Calculated properties

* CaSbS2Br (space group C2/m): r²SCAN+rVV10 (remark: doubtful: it includes the strain energy of another functional's geometry) formation enthalpy -1.43 eV atom⁻¹
* Gd₂AsO₂ (space group I4/mmm): DFT (PBEsol) formation enthalpy -2.71 eV atom⁻¹
* MoCu6Zn (space group P4/mmm): HSE06 hybrid DFT formation enthalpy 0.25 eV atom⁻¹
* Ta₂PdSb₃ (space group P-4m2): r2SCAN meta-GGA formation enthalpy -0.13 eV atom⁻¹
* Ru₃PtGeSi₃ (space group P4mm): PET-MAD-S 1.6 (machine-learned potential) formation enthalpy -0.42 eV atom⁻¹
* TiNbN₂ (space group I4₁/amd): HSE06 hybrid DFT (remark: doubtful: it includes the strain energy of another functional's geometry) formation enthalpy -1.44 eV atom⁻¹
* Sn5SSe4 (space group C2/m): r2SCAN meta-GGA formation enthalpy -0.41 eV atom⁻¹
* Sn₃Zn₃Te₅Se (space group Cm): HSE06 hybrid DFT (remark: doubtful: it includes the strain energy of another functional's geometry) formation enthalpy -0.36 eV atom⁻¹